Calculated properties

transition-state theory on HSE06-D3(BJ)//r²SCAN+rVV10 with a CCSD(T) cluster correction predicts that the etch step (*Si)GeCl3 + Cl(g) → *Si• + GeCl4(g) (Cl• breaking the last Ge-Si back bond, from the Ge side; once the site has reacted with 2 Cl2) on Si₀.₅Ge₀.₅(100)(2×1) with one Cl per dimer atom (at a site where one Ge atom starts bonded to Cl at 2.17, Cl at 2.17, Cl at 2.17, Si at 2.52 Å, 1.22 nm² cell) (remark: this method missed its lab check on barriers; includes the strain of a crowded layer; one random arrangement of the alloy; semilocal DFT tends to lower or remove radicals' barriers) has a log10(k/s⁻¹) from the adsorbed state at 25 °C of 2.2.